Calculated properties

r2SCAN gives Ni2PtAu (P4/mmm) a V_zz(Ni) of 1.88 ×10²¹ V/m², an EFG asymmetry parameter η at the Ni site of 0.00, a Ni quadrupolar coupling constant C_Q (absolute value) of 7.35 MHz and a highest Ni NQR frequency of 3.67 MHz.

r2SCAN+U gives MnFeF4 (P21/c) an E_f of -2.74 eV per atom.

r2SCAN gives Mg3RuRh2Sn3 (P-62m) an unscreened Drude plasma frequency ħω_p of 4.03 eV, an unscreened plasma energy (minimum over polarisation directions) of 3.73 eV, a lowest plasmon frequency of 16.46 eV, a plasmonic figure of merit −ε′/ε″ at 633 nm of 0.06, a solar-weighted absorptance of an optically thick sample of 43 % and a visible light transmittance of a 10 nm film of 32 %.

r2SCAN predicts that YAu3Zn3 (R-3) has a V_zz(Y) of 3.67 ×10²¹ V/m², an EFG asymmetry parameter η at the Y site of 0.00, a V_zz(Zn) of 5.53 ×10²¹ V/m², an EFG asymmetry parameter η at the Zn site of 0.23, a Zn quadrupolar coupling constant C_Q (absolute value) of 16.3 MHz and a highest Zn NQR frequency of 4.84 MHz.